Computed values

When N on C's site near the interface of nitrided SiO2 on the polar faces of 4H-SiC (3.8 Å into the 4H-SiC from interface 1, the Si face, (0001), of 4H-SiC against nitrided SiO2) is calculated with HSE06 hybrid DFT (remark: one site in one model; shallow levels aren't counted), the charge state stable throughout the bandgap of 4H-SiC is 1 e.